| Formula | Space group | Method | Refractive index along the a axis at 589 nm | Refractive index along the b axis at 589 nm | Refractive index along the c axis at 589 nm |
|---|---|---|---|---|---|
| MgBaH4 | #63 | r2SCAN shifted to the HSE06 gap | 2.08 | 2.03 | 2.05 |
| Zr2YF11 | #72 | r2SCAN shifted to the HSE06 gap | 1.52 | 1.52 | 1.50 |